- LiAgBi [P-6m2]: r2SCAN with spin-orbit coupling average spin splitting at the Fermi level (r2SCAN) 130 meV